{"compound": "Ta5WAs2", "space_group": "P4/mmm, no. 123", "system": "NM calculation", "method": "r2SCAN", "calculated band gap [eV]": 0.0}
{"compound": "Al2WO6", "space_group": "P-31m, no. 162", "system": "ion: O, by: vacancy, directions: 1", "method": "a search for hops corrected in HSE06 (with a learned potential, which alone relaxed some or all structures)", "remark": "here with no correction for the supercell's size", "O vacancy migration barrier along the lowest-energy path (HSE06) [eV]": 1.87}
{"compound": "Ba2CaO2I2", "space_group": "I4/mmm, no. 139", "method": "r2SCAN", "shear elastic modulus [GPa]": 21, "tensile modulus [GPa]": 49}
{"compound": "ordered MgTe0.25Se0.75", "space_group": "P3m1, no. 156", "method": "r2SCAN+rVV10", "formation energy from the elements [eV/atom]": -1.3}